Simulation summary

Formula  Space group  Case  Functional  Wavenumber of the lowest-lying optical phonon at the Brillouin zone centre (negative if imaginary) [cm^-1]
Ru2LaSiAs  I4mm  -1% biaxial strain in the (001) plane  HSE06  123.7
Nb2Mg3O8  C2/m  -4.5% uniaxial strain along [001]  HISS  127.1
NiVTa2  P4/mmm  -  HSE06  94.47
stannite HgCu2SiTe4  I-42m  +1% biaxial strain in the (110) plane  r2SCAN  35.85
YCaAgF6  P3  -  PET-MAD-S 1.6 (machine-learned potential)  25.43
Mg3HgSeTe3  P3m1  -  PBEsol  21.24
InF  I4/mmm  -  rVV10  -33.03
GaZnCa2  Fm-3m  on the lattice of Ca2AuGa  PBEsol+D3  92.39
Ge2Sn3  R3m  +1.5% biaxial strain in the (0001) plane  PET-OMAD-S (machine-learned potential)  28.41
Ta2SiC  P63/mmc  -  HSE06  86.66
Mo4CoNb  Cmm2  -  PBEsol  -53.83
TiCu2Al  Fm-3m  -  LDA  147.7
CdSiS3  R-3  on the lattice of ZnSiS3  PET-OMat-S+D3(BJ) (machine-learned potential)  56.81
CsAsF6  R-3m  -  PBEsol  33.50
MoSi5C6  P3m1  -  HSE06  100.1
BeSe  P4/nmm  -1% uniaxial strain along [100]  rVV10  125.2